Simulation summary

1. amorphous InGaZnO4 slab bearing 6.9 OH per square nanometer of surface, band of the umbrella of CH3 bonded to C (one mode per cell) at the reacting site before the step O-H* + O-ZnEt* → (O)2Zn* + C2H6 (earlier: ZnEt2 binds at O-H and loses Et as C2H6), cell area 1.2 nm²: r2SCAN+rVV10 (remark: such values missed their lab check in r2SCAN+rVV10; one small patch, and a learned potential made the glass) ν̃_harm 1393 1/cm
2. c-boron nitride, nickel substitutional on boron (NiB), charge 0, spin 3/2, about Td symmetry, nucleus: B with 4 N at 1.53 to 1.58 Å, 2.6 Å from the atom with the most spin, mean of 12 alike: HSE (remark: in a test radical the isotropic part was over 25% off the all-electron value) a_iso(¹¹B) -1.16 MHz, axial part b of the boron-11 hyperfine tensor (where A∥ = a + 2b) 1.11 MHz
3. AlH3* → AlH2* + H* on the Al-terminated D0₂₃ ZrAl3(110) surface: optB88-vdW//rev-vdW-DF2 (remark: this method puts whole depositions too far uphill) reaction energy for separately adsorbed reactants and products 0.22 eV
4. Sr/Ta co-substituted Pca2₁ ZrO2 (Sr on 3.12% of cation sites, Ta on 6.25% of cation sites), unstressed, one Zr29Ta2SrO64 SQS, +P to −P along the lowest unconstrained path located, 32 f.u. switched: GGA-PBEsol (remark: not checked against measurements) energy barrier for polarization reversal 32.1 meV per formula unit
5. gaseous NiF(iPr-amd), name: (N,N'-diisopropylacetamidinato)fluoronickel: B2GP-PLYP-D3(BJ)//ωB97X-D3(BJ) (remark: not checked against measurements; an electronic state is unsure) vertical ionisation energy (VIE) 7.92 eV, VDE (anion) 1.85 eV
6. reaction W((CH3)3CN)2(N(CH3)2)2(g) + 4 N2H4(g) → W(s) + 12 HCN(g) + 17 H2(g): rev-vdW-DF2 (remark: this method missed its lab check, putting depositions too far uphill) ΔE_elec of reaction 20.84 eV, ΔG_rxn (200 °C, each gas at 1 bar) 0.55 eV, ΔG_rxn (300 °C, each gas at 1 bar) -2.74 eV, ΔG_rxn (400 °C, each gas at 1 bar) -6.07 eV
7. cubic yttrium(III) oxide, calcium–hydrogen defect pair (Ca_Y–H_i), charge -1, spin 1/2, on the Y site with 6 O at a mean 2.28 Å, about C1 symmetry, nucleus: O with 4 Y at 2.26 to 2.31 Å and 1 H at 2.50 Å, 2.5 Å from the atom with the most spin: DD-PBE0 on HSE06 geometries (remark: this charge is never the stable one) ¹⁷O Fermi contact term -15.1 MHz, axial component of the ¹⁷O hyperfine tensor, (A∥ − A_iso)/2 -8.62 MHz, quadrupolar coupling constant χ of oxygen-17 -0.82 MHz, Voronoi atomic spin population ρ 0.048 electrons
8. CH2CNH adsorbed on Al-terminated NiAl(100): rev-vdW-DF2 shortest C-Al distance (adsorbate C, surface Al) 2.03 Å, shortest N-Al distance (adsorbate N, surface Al) 1.93 Å, internal C-H bond length of the adsorbate 1.10 Å, length of the C–C bond in the adsorbed state 1.43 Å, internal C-N bond length of the adsorbate 1.34 Å, internal N-H bond length of the adsorbate 1.03 Å
9. Al(C2H5)3* on Al/Co-terminated CoAl(110) precovered with 2.2 CH2CHCH2/nm², surface cell area 0.91 nm²: RPBE//rev-vdW-DF2 (remark: the same calculation in rev-vdW-DF2 missed its lab check on clean surfaces; an adsorbed state may be short-lived) E_ad (negative = bound) 0.73 eV, adsorption energy penalty vs. the clean surface (positive = weaker binding) 0.98 eV
10. tetragonal strontium titanium oxide (space group I4/mcm), silver substitutional on titanium (AgTi), charge -1, spin 1, about C1 symmetry, nucleus: Ti with 6 O at 1.88 to 2.04 Å, 3.94 Å from the atom with the most spin: HSE (remark: not checked against measurements; some of the distortion may be the host's own) nuclear quadrupole coupling constant C_Q of ⁴⁷Ti -19.5 MHz, EFG asymmetry parameter η 0.18
11. saddle point for the gas-phase Al(CH3)2F + HF → Al(CH3)F2 + CH4 protonolysis reaction, on the singlet surface: ωB97X-D3(BJ) forming H–C bond length 1.63 Å, MBO(H···C) for the bond being formed 0.26
12. orthorhombic HfO2 (hafnium dioxide) (space group Pca21), titanium substitutional on hafnium (TiHf), charge -1, spin 1/2, about C1 symmetry, nucleus: Hf with 7 O at 2.05 to 2.27 Å, 3.54 Å from the atom with the most spin: r2SCAN on HSE06 geometries (remark: the electron may be partly the host's own) Voronoi atomic spin population ρ 0.001 electrons
13. β-Si3N4(0001) with 6.0 NH2 and 6.0 NH per nm², reaction Al-N-H* + TiCl4 → Al-N-TiCl3* + HCl (next cycle's ligand exchange; following N-H* + AlMe3 → N-AlMe2* + CH4 and then N-AlMe2* + NH3 → N-AlMe(NH2)* + CH4 and then N-AlMe(NH2)* + NH3 → N-Al(NH2)2* + CH4; the grafted Al is bonded to one N and two NH2 of the surface), 1.50 nm² cell: transition-state theory on r2SCAN+rVV10 (remark: this method missed its lab check on barriers; the products lie above the transition state) base-10 logarithm of the forward reaction rate constant (s⁻¹) from the adsorbed complex at 100 °C -2.7, base-10 logarithm of the forward reaction rate constant (s⁻¹) from the adsorbed complex at 200 °C 0.6, base-10 logarithm of the forward reaction rate constant (s⁻¹) from the adsorbed complex at 300 °C 2.7, base-10 logarithm of the forward reaction rate constant (s⁻¹) from the adsorbed complex at 400 °C 4.2
14. InN (0001) growth surface, 2×2, with N adatoms and H surface coverage, reaction GeH4(g) + H* → GeH3* + H2(g) (exchange with a surface group; the molecule's H atom bonds to the surface group's H atom, and the rest of the molecule stays on the surface) at a surface N adatom, 1.30 nm² surface cell: transition-state theory on HSE06-D3(BJ)//r2SCAN+rVV10 (remark: not checked against measurements) log10 of the gas-surface reaction rate in s⁻¹ per free site at a reactant gas pressure of 1 Torr and 400 °C -5.8, log10 of the gas-surface reaction rate in s⁻¹ per free site at a reactant gas pressure of 1 Torr and 550 °C -4.2, log10 of the gas-surface reaction rate in s⁻¹ per free site at a reactant gas pressure of 1 Torr and 700 °C -3.0
15. wurtzite aluminum nitride, palladium substitutional on aluminum (PdAl), charge -1, spin 1, about Cs symmetry, nucleus: Al with 4 N at 1.89 to 1.91 Å, 4.94 Å from the atom with the most spin: DD-PBE0 on HSE06 geometries (remark: the isotropic part lacks core polarization) ²⁷Al Fermi contact coupling A_iso 5.28 MHz, b(²⁷Al) = (A_∥ − A_iso)/2 0.68 MHz
16. amorphous InGaZnO_x (In/Ga/Zn molar ratio 1/2/1), Zn atom (bonded to 4 O; 3.99 Å from the defect) at an O vacancy holding one H (charge -1; as H on metal; the missing O was bonded to 1 In, 1 Ga and 1 Zn; nearest metals Ga at 1.6 Å, Zn at 1.7 Å, In at 2.5 Å, Zn at 3.2 Å and Ga at 3.2 Å): HSE06 on r2SCAN geometries (remark: such values missed their lab check; a learned potential made the glass; metals trap two of the electrons, and in HSE06 such forms are almost never as stable as charge +1) nuclear quadrupole coupling constant C_Q of ⁶⁷Zn -21.7 MHz